Simulation summary

Crystal; System; Method; Remark; Lowest principal value of the elastic dipole (positive if it expands the crystal) (charge +1, Fermi level at the valence band top) [eV]; Middle principal value of the elastic dipole (positive if it expands the crystal) (charge +1, Fermi level at the valence band top) [eV]; Highest principal value of the elastic dipole (positive if it expands the crystal) (charge +1, Fermi level at the valence band top) [eV]
4H-carborundum; S_C-As_Si, in its lowest form at each charge; r²SCAN; not checked against measurements; 20.8; 20.8; 21.8
sapphire (aluminum(III) oxide); Ga_Al-F_O, in its lowest form at each charge; HSE; not checked against measurements; 2.5; 6.5; 12.0